Computed values

When the recoil ejection of Hf(OH) from the surface of OH-covered a-HfO2 (6.7 per nm²) (Hf(OH) recoiling as a unit along the outward normal, bound to the surface by 6 Hf–O bonds, its Hf initially 2.22 Å below the uppermost atom, 1.19 nm² supercell at 0 K) is calculated with r²SCAN molecular dynamics (remark: not checked against measurements; it probably comes clear as an ion, and the cost of making it neutral is counted; may be off, as the trajectory didn't conserve energy well; it passes close to another atom; a learned potential made the glass; the threshold for a recoil of one of its atoms alone could be quite different), the Eth (Hf ejected as Hf(OH)5) is 14.7 eV.

When an O atom (bonded to 1 In, 1 Ga and 1 Zn; to 1 In, 1 Ga and 2 Zn without the defect; 3.38 Å from the defect) at interstitial H (charge +1; as a hydroxyl; nearest metals Zn at 2.4 Å, Zn at 2.4 Å, Zn at 2.7 Å, In at 2.8 Å and Ga at 2.9 Å) in amorphous InGaZnO4 of low density (5.24 g/cm³) is calculated with r2SCAN (remark: not checked against measurements; a learned potential made the glass; includes a lasting rearrangement of the glass; without the cell's charged background, about 0.2 eV higher per unit of positive charge; with the core hole its sign may differ), the initial-state ΔBE(O 1s) vs. the O mean in the defect-free film is 0.04 eV and the defect-induced initial-state shift in the O 1s binding energy of the same atom is -0.05 eV.

We ran HSE06 on S on O's site next to interstitial H in alpha-quartz SiO2 (P3221) (net spin 1 μB at charge +2 and 0 μB at charge +1, in a metastable form at charge +1) (remark: the same atoms are lower as another defect; the pair isn't bound at some charges; such energies were too low in their lab check) and found that its vertical luminescence energy for conduction-band electron capture, initial defect charge +2 is 6.37 eV and its Franck-Condon photoionization energy for hole release from charge +2 is 1.45 eV.

We ran RPBE//rev-vdW-DF2 on Ti(CH2)(CH3) on Si/Ti-terminated Ti5Si3(0001) (remark: the same calculation in rev-vdW-DF2 missed its lab check; the program warned about an electronic state; some starts fell apart, so it may be short-lived) and found that its E_form (ref. Ti(s), CH4(g), H2(g)) is 0.98 eV.

We ran r²SCAN+rVV10//rev-vdW-DF2 on the SiH3Cl* → SiH2Cl* + H* step on Si-terminated TaSi2(10-12) at a CH3 precoverage of 7.9 nm⁻² (1.53 nm² surface supercell) (remark: the same calculation in rev-vdW-DF2 missed its lab check on clean surfaces' barriers; the layer has a lower arrangement that the search missed; the surface itself rearranges; any barrier to entering the layer is left out) and found that its transition-state energy relative to the gas-phase reactant is -0.39 eV.

When tetragonal ZrO2 in P42/nmc with La at 6.25% and Sc at 6.25% of the cation sites and O vacancies at 3.12% of the O sites for charge neutrality (cell and ions relaxed to zero stress, single Zr28La2Sc2O62 SQS cell) is calculated with r2SCAN (remark: the same calculation in r2SCAN+rVV10 missed its lab check; a more distorted form of the stress-free polar phase is lower; the tetragonal cell is distorted, and is tetragonal only on average), the ΔE relative to the polar Pca2_1 phase is -20.4 meV per formula unit.

We ran r2SCAN on an O atom (bonded to 2 In and 1 Ga; 3.21 Å from the defect) at an O vacancy (charge 0; the missing O was bonded to 4 In; nearest metals In at 2.0 Å, In at 2.1 Å, In at 2.5 Å, In at 2.7 Å and Ga at 3.4 Å) in non-crystalline In–Ga–Zn oxide with [In]:[Ga]:[Zn] = 4:1:1 (remark: such values missed their lab check; a learned potential made the glass) and found that its nuclear quadrupole coupling constant C_Q of ¹⁷O is 5.22 MHz and its EFG asymmetry parameter η is 0.14.

When a Si dangling bond (backed by two O and one Si) near the interface of SiO2 on Si0.75Ge0.25(110) strained to Si (1.4 Å into the amorphous SiO2 from interface 1, total charge -1, reaction: Si-H → H in one of that atom's back bonds) is calculated with r2SCAN (remark: one path at one site in one model; the bonds that change differ from those named; an end point may not be fully relaxed; the reactants have a lower arrangement; the same calculation in HSE06 missed its lab check), the energy of the initial state relative to the neutral passivated site alone and an electron at the conduction edge of Si0.75Ge0.25 is 2.57 eV.

When a C atom (bonded to H, 2 C and Ru; C-C 1.50 Å, C-Ru 2.16 Å) of intact adsorbed RuCp2 on clean Ir(111) (surface concentration Γ = 0.98 nm⁻²) is calculated with RPBE ΔSCF on r²SCAN+rVV10 geometries (remark: its lab check passed, but had no case like this; partly dissociated, with a bond stretched by over 18%; at best metastable, as a reacted form is lower), the C 1s core-level binding energy (CLBE, Fermi-level reference, aligned to one measured peak) is 283.58 eV.

When an O atom (bonded to 1 In and 2 Ga at 1.83 to 2.17 Å) in amorphous In-Ga mixed oxide with a molar In-to-Ga ratio of 1:1 (pristine, quenched model 6) is calculated with HSE06 on r²SCAN geometries (remark: such values missed their lab check; a learned potential made the glass), the nuclear quadrupole coupling constant C_Q of ¹⁷O is 3.92 MHz.

We ran TASK on an O-vacancy defect with NH added, near the a-HfO2/a-InGaZn4O7 heterointerface (0.2 Å deep in a-HfO2, measured from interface 1) (remark: one site in one model; shallow levels aren't counted; the passivant doesn't stay bonded at the defect; the defect moves or rebonds away from this site; a nearby site is lower; a lower state of another sort isn't counted; includes a wider rearrangement of the stack; its depth differs with its charge) and found that its equilibrium trap charge state with EF at Ev of a-InGaZn4O7 is 5 e.

We ran r²SCAN+rVV10 on Sn(NMe2)4 adsorbed on bare rutile TiO2(110) (molecularly adsorbed at 0.87 per nm²) (remark: at best metastable, as a reacted form is lower in r2SCAN+rVV10) and found that its distortion energy of the surface on adsorption is 0.95 eV, its E(adsorbate in adsorbed geometry) − E(relaxed free adsorbate) is 1.08 eV, its interaction energy (E_int) of the distorted fragments, adsorbate and surface is -4.14 eV and its dispersion component of the adsorption energy from the nonlocal correlation functional is -1.06 eV.

When the band of the W-F stretch of F bonded to W (one mode per cell) at the reacting site after the step WF4* → WF3* + F* (earlier: WF6 dissociates at its bond to F, then the fragment gives F to the face) on clean Mo(110) (1.1 nm² supercell) is calculated with r²SCAN+rVV10 (remark: not checked against measurements; the product may have lower forms), the out-of-plane IR intensity per cell is 99 km/mol.

When an O atom (bonded to 2 In, 1 Ga and 1 Zn; 2.79 Å from the defect) at an O vacancy with one H 3.6 Å away (charge -1; as H on metal; the missing O was bonded to 2 In and 1 Zn; the metals nearest to the vacant site are In at 1.6 Å, In at 2.1 Å, In at 2.2 Å, Zn at 2.6 Å and Zn at 3.1 Å) in non-crystalline In–Ga–Zn oxide with [In]:[Ga]:[Zn] = 3:1:1 is calculated with r2SCAN (remark: such values missed their lab check; a learned potential made the glass; it may ionize in a larger cell; metals trap two of the electrons, and in HSE06 such forms are almost never as stable as charge +1), the nuclear quadrupole coupling constant C_Q of ¹⁷O is -2.16 MHz and the EFG asymmetry parameter η is 0.53.

When the Sr_Hf defect in HZO (Cmmm) is calculated with HSE06 (remark: the host's gap may be too narrow), the (2-/+) transition level above the valence band is 0.68 eV and the (2-/+) transition level below the conduction band is 4.68 eV.

We ran r²SCAN+rVV10 on aniline adsorbed on GaAs(100)-(2×2), ending in As-S pairs (molecularly adsorbed at 0.78 per nm²) (remark: not checked against measurements) and found that its adsorption energy E_ads (negative = exothermic) is -0.67 eV.